{"formula": "K9Fe2O7", "sg": "P213", "xc": "hybrid DFT (HSE06)", "size of the largest magnetic moment inside any iron atomic sphere [Bohr magnetons]": 3.78, "size of the largest magnetic moment inside any oxygen atomic sphere [Bohr magnetons]": 0.18}
{"formula": "PaTcPO", "sg": "P4/nmm", "xc": "hybrid DFT (HSE06)", "size of the largest magnetic moment inside any protactinium atomic sphere [Bohr magnetons]": 0.50}
{"formula": "monoclinic ZnRuO₄", "sg": "No. 13", "xc": "hybrid DFT (HSE06)", "size of the largest magnetic moment inside any ruthenium atomic sphere [Bohr magnetons]": 0.89, "size of the largest magnetic moment inside any oxygen atomic sphere [Bohr magnetons]": 0.14}
{"formula": "cubic Bi₁₃O₂₀", "sg": "No. 197", "xc": "hybrid DFT (HSE06)", "size of the largest magnetic moment inside any oxygen atomic sphere [Bohr magnetons]": 0.20}
{"formula": "monoclinic ordered Rb₀.₅K₀.₅F₃", "sg": "No. 12", "xc": "hybrid DFT (HSE06)", "size of the largest magnetic moment inside any fluorine atomic sphere [Bohr magnetons]": 0.57}
{"formula": "Fe3V5O16", "sg": "P2", "xc": "hybrid DFT (HSE06)", "size of the largest magnetic moment inside any iron atomic sphere [Bohr magnetons]": 3.99, "size of the largest magnetic moment inside any vanadium atomic sphere [Bohr magnetons]": 0.78}
{"formula": "monoclinic Na₂Pr₄O₂Cl₉", "sg": "No. 11", "xc": "hybrid DFT (HSE06)", "remark": "4f moments left out", "size of the largest magnetic moment inside any praseodymium atomic sphere [Bohr magnetons]": 0.11}
{"formula": "triclinic Ag₃CrBr₂F₆", "sg": "No. 2", "xc": "hybrid DFT (HSE06)", "size of the largest magnetic moment inside any chromium atomic sphere [Bohr magnetons]": 1.69, "size of the largest magnetic moment inside any silver atomic sphere [Bohr magnetons]": 0.39, "size of the largest magnetic moment inside any bromine atomic sphere [Bohr magnetons]": 0.14}